First-principles data

ordered InSb0.75P0.25 (P-43m, No. 215) by MACE-MPA-0 (machine-learned potential) -> bulk modulus 44 GPa
Y3Ru2Au (P4/mmm, No. 123) by SevenNet-l3i5 (machine-learned potential) -> bulk modulus 106 GPa
Ti3Nb3GeSi2 (P-62m) by PBEsol -> bulk modulus 178 GPa
CaY2O4 (Fd-3m, No. 227) by MACE-MPA-0 (machine-learned potential) -> bulk modulus 107 GPa
Sc8SnBi3 (I4mm) by MACE-MPA-0 (machine-learned potential) -> bulk modulus 56 GPa
Mn6Fe3CoGe6 (P312) by MACE-MPA-0 (machine-learned potential) -> bulk modulus 104 GPa
TiTaNi2Si4 (Pmm2, No. 25) by MACE-MPA-0 (machine-learned potential) -> bulk modulus 165 GPa
Y3PSb2 (Fmmm, No. 69) by HSE06 -> bulk modulus 70 GPa
MgCd2Cl6 (C2/m, No. 12) by SevenNet-l3i5+D3(BJ) (machine-learned potential) -> bulk modulus 21 GPa
Pd6AgAlGa (Fmm2, No. 42) by PBEsol -> bulk modulus 176 GPa
VWMoPd (I4mm, No. 107) by PBEsol -> bulk modulus 250 GPa
Sc2HfIr2 (P-3m1, No. 164) by PBEsol -> bulk modulus 146 GPa
Ta4CoSi (I422, No. 97) by MACE-MPA-0 (machine-learned potential) -> bulk modulus 243 GPa
TiMoC (I4_1md, No. 109) by PET-OMat-S (machine-learned potential) -> bulk modulus 198 GPa
CoPd3Ni3 (Imm2, No. 44) by PBEsol -> bulk modulus 213 GPa
Mg5Zn4Al4 (I4/m, No. 87) by PET-OMAD-S (machine-learned potential) -> bulk modulus 55 GPa